Relaxed structures from a DFT study of one NH3 molecule on free-standing monolayer 1H-MoS2 with a vacancy of one Mo and all its six S neighbours

They can include metastable forms, forms that only their symmetry keeps from distorting, and reference structures, such as a clean host or a free molecule. Many lattices were held, and may come from another functional. Learned potentials proposed many of the starting structures, and made any amorphous part.

A sheet (3 H, 26 Mo, 1 N and 48 S atoms, net moment 2 μB), relaxed in r2SCAN+rVV10:
78
Lattice="14.2902 8.2505 0 -14.2902 8.2505 0 0 0 17" pbc="T T F"
S 3.002 1.732 6.543
S -4.69 4.498 6.533
S -1.497 4.489 6.501
S 1.608 4.527 6.484
S 4.778 4.539 6.505
S -7.928 4.578 6.544
S -6.347 7.289 6.528
S -3.138 7.288 6.51
S 0.046 7.331 6.497
S 3.218 7.336 6.502
S 6.411 7.325 6.51
S 9.655 7.303 6.501
S -7.962 10.041 6.512
S -4.743 10.048 6.503
S -1.541 10.095 6.505
S 1.614 10.127 6.512
S 4.804 10.104 6.528
S 8.05 10.064 6.534
S -6.325 12.797 6.497
S -3.116 12.847 6.485
S 0.002 13.036 6.544
S -2.838 1.639 6.575
S -9.625 7.337 6.553
S 3.124 12.919 6.553
Mo -4.602 2.658 8.071
Mo -1.282 2.752 8.074
Mo 1.471 2.778 8.064
Mo -3.11 5.44 8.066
Mo -9.545 5.511 8.108
Mo -6.303 5.453 8.083
Mo 0.056 5.483 8.056
Mo 3.205 5.487 8.051
Mo 6.382 5.47 8.053
Mo 11.267 7.986 8.074
Mo -11.218 8.192 8.112
Mo -7.958 8.219 8.082
Mo -4.736 8.214 8.065
Mo -1.545 8.24 8.053
Mo 4.809 8.246 8.065
Mo 8.025 8.225 8.066
Mo 1.626 8.266 8.057
Mo -9.562 10.955 8.059
Mo -6.345 10.961 8.058
Mo -3.148 10.984 8.051
Mo 3.194 11.034 8.082
Mo 6.417 10.984 8.083
Mo 0.023 11.056 8.059
Mo -4.72 13.712 8.056
Mo -1.67 13.839 8.064
Mo 1.587 13.871 8.111
H -13.136 8.501 9.504
H 0.368 15.362 9.506
S -2.819 1.628 9.585
S 3.039 1.818 9.619
S -4.675 4.497 9.618
S -1.481 4.498 9.632
S 1.601 4.54 9.628
S 4.78 4.548 9.601
S -7.909 4.567 9.64
S -6.331 7.301 9.626
S -3.126 7.294 9.614
S 0.044 7.332 9.61
S 3.212 7.325 9.613
S 6.411 7.312 9.614
S 9.655 7.285 9.633
N -12.959 7.485 9.583
S -7.958 10.063 9.617
S -4.737 10.058 9.613
S -1.548 10.089 9.601
S 1.597 10.112 9.616
S 4.803 10.084 9.626
S 8.059 10.052 9.618
S -6.327 12.798 9.611
S -3.13 12.846 9.628
S -0.054 12.962 9.619
S -9.59 7.355 9.653
S 3.126 12.879 9.653
H -12.602 7.284 10.516

A sheet (3 H, 26 Mo, 1 N and 48 S atoms, net moment 2 μB), relaxed in r2SCAN+rVV10:
78
Lattice="14.2902 8.2505 0 -14.2902 8.2505 0 0 0 17" pbc="T T F"
H 0 1.94 6.478
N 0.003 1.518 7.407
S -4.734 4.542 7.392
S -1.575 4.485 7.355
S 1.575 4.485 7.354
S 4.735 4.542 7.39
S -7.919 4.587 7.398
S 7.92 4.587 7.397
S -9.56 7.333 7.38
S -6.34 7.333 7.395
S -3.157 7.333 7.383
S 0 7.333 7.368
S 3.157 7.333 7.382
S 6.341 7.333 7.395
S 9.561 7.333 7.38
S -11.196 9.938 7.387
S 11.197 9.938 7.388
S -7.962 10.08 7.406
S -4.753 10.11 7.395
S 4.754 10.11 7.395
S 7.963 10.081 7.406
S -1.557 10.167 7.39
S 1.557 10.167 7.389
S -3.153 12.933 7.376
S 3.154 12.934 7.376
S 0 13.208 7.422
H -0.798 0.866 7.48
H 0.798 0.86 7.472
Mo -1.485 2.656 8.894
Mo 1.485 2.656 8.892
Mo 0 5.444 8.901
Mo -3.138 5.465 8.926
Mo 3.139 5.465 8.925
Mo 6.32 5.489 8.95
Mo -11.152 8.099 8.942
Mo 11.152 8.1 8.942
Mo -4.745 8.257 8.944
Mo -1.57 8.281 8.926
Mo 1.571 8.28 8.925
Mo 4.745 8.256 8.943
Mo -9.585 10.956 8.948
Mo 9.586 10.956 8.949
Mo -3.155 11.052 8.942
Mo 0.001 11.15 8.937
Mo 3.156 11.052 8.942
Mo -1.739 13.978 8.934
Mo 1.74 13.978 8.935
Mo -9.515 5.522 8.952
Mo -6.32 5.49 8.951
Mo 9.516 5.521 8.951
Mo -7.937 8.248 8.957
Mo 7.938 8.248 8.956
Mo -6.362 11.007 8.954
Mo 6.363 11.007 8.955
S 0 13.186 10.434
S -4.714 4.548 10.496
S -1.541 4.462 10.455
S 1.542 4.462 10.454
S 4.714 4.548 10.494
S -7.92 4.589 10.512
S 7.92 4.589 10.511
S -9.569 7.345 10.522
S -6.33 7.335 10.506
S -3.138 7.325 10.481
S 0.001 7.311 10.464
S 3.139 7.324 10.48
S 6.33 7.334 10.505
S 9.569 7.344 10.522
S -11.292 9.948 10.463
S 11.293 9.948 10.464
S -7.972 10.083 10.502
S -4.742 10.105 10.498
S 4.743 10.105 10.498
S 7.973 10.082 10.503
S -1.549 10.155 10.475
S 1.55 10.154 10.474
S -3.138 12.925 10.508
S 3.139 12.924 10.508

A sheet (3 H, 26 Mo, 1 N and 48 S atoms), relaxed in r2SCAN+rVV10:
78
Lattice="14.2902 8.2505 0 -14.2902 8.2505 0 0 0 17" pbc="T T F"
S -1.539 4.521 6.926
S 1.545 4.572 6.909
S 7.901 4.562 6.945
S -9.576 7.283 6.904
S -3.164 7.329 6.947
S 3.164 7.347 6.946
S 6.355 7.321 6.948
S 9.596 7.316 6.922
S -0.004 7.37 6.944
S -4.784 10.081 6.946
S 1.563 10.166 6.948
S 6.394 12.803 6.941
S -3.192 12.869 6.909
S 3.177 12.906 6.901
S 2.895 1.673 6.984
S -4.706 4.521 6.953
S 4.704 4.522 6.956
S -6.363 7.313 6.951
S 11.386 9.925 7.006
S -8.031 10.06 6.953
S 4.768 10.1 6.952
S 8.019 10.06 6.954
S -1.564 10.158 6.956
S -0.013 13.144 6.986
H 0.043 15.898 7.69
Mo -4.65 2.683 8.5
Mo -1.344 2.793 8.5
Mo 1.404 2.862 8.5
Mo -6.314 5.463 8.5
Mo -3.143 5.475 8.5
Mo -0.003 5.511 8.5
Mo 3.142 5.494 8.5
Mo 6.311 5.473 8.499
Mo 9.512 5.494 8.499
Mo -11.138 7.952 8.5
Mo 11.185 8.018 8.499
Mo -7.992 8.221 8.5
Mo -4.768 8.242 8.499
Mo 7.974 8.226 8.499
Mo -1.587 8.291 8.499
Mo 1.581 8.301 8.499
Mo 4.763 8.254 8.5
H -13.335 8.682 8.514
Mo -9.643 10.928 8.5
Mo -6.401 10.974 8.499
Mo -3.19 11.029 8.498
Mo 6.397 10.979 8.5
Mo 0.011 11.126 8.498
Mo 3.164 11.059 8.499
Mo 4.787 13.729 8.5
Mo -1.78 13.844 8.498
Mo 1.837 13.953 8.5
N 0.662 15.921 8.511
H 0.05 15.89 9.336
S 2.896 1.674 10.017
S -4.707 4.521 10.047
S 4.705 4.523 10.044
S -6.362 7.313 10.049
S 11.386 9.924 9.994
S -8.029 10.06 10.047
S 4.768 10.101 10.047
S 8.019 10.06 10.045
S -1.564 10.159 10.041
S 1.562 10.166 10.05
S -0.014 13.141 10.011
S -1.539 4.522 10.074
S 1.545 4.572 10.091
S 7.902 4.562 10.053
S -9.576 7.283 10.096
S -3.164 7.33 10.051
S 3.163 7.348 10.053
S 6.355 7.32 10.051
S 9.596 7.315 10.076
S -0.004 7.37 10.054
S -4.783 10.082 10.052
S 6.394 12.803 10.059
S -3.192 12.87 10.087
S 3.177 12.905 10.099
